Within r²SCAN, a Si vacancy with added 4 H near the interface of Si2N2O on Si(001) (3.5 Å deep in Si, measured from interface 1) (remark: one site in one model; a nearby site is lower; a lower state of another sort isn't counted; a broken-symmetry spin state; not checked against measurements) is found to have a binding energy (positive if bound) relative to 4 separate atoms of interstitial H 8.4 Å into the Si (Fermi level at the CBM of Si) of 9.22 eV.